Calculated properties

La4Pd2Sn5 (C2/m)
functional: DFT (r2SCAN)
interband ε2 at 3 eV: 12
interband ε2 at 5 eV: 8.0